DFT results

[DFT-HSE06] alpha-quartz silicon dioxide, C-F pair (C_O–F_i), charge 0, spin 1/2, about C1 symmetry, nucleus: O with 2 Si at 1.61 to 1.62 Å, 3.47 Å from the atom with the most spin: ¹⁷O Fermi contact term = -1.99 MHz, axial component of the ¹⁷O hyperfine tensor, (A∥ − A_iso)/2 = -0.56 MHz, ¹⁷O C_Q = -5.44 MHz, η = 0.22, integrated spin magnetization in the atom's Voronoi volume = 0.006 electrons, p-projected spin magnetization within the atom's PAW sphere = 0.002 electrons
[r²SCAN on HSE06 geometries] monoclinic hafnia (space group P21/c), N-Si pair (N_O–Si_Hf), charge 0, spin 1/2, on the O site with 4 Hf at a mean 2.20 Å, about C1 symmetry, nucleus: O with 1 Si at 1.65 Å and 2 Hf at 2.07 to 2.16 Å, 2.65 Å from the atom with the most spin (remark: this charge is never the stable one; in a test radical the isotropic part was over 25% off the all-electron value): ¹⁷O Fermi contact term = -6.37 MHz, axial component of the ¹⁷O hyperfine tensor, (A∥ − A_iso)/2 = -3.67 MHz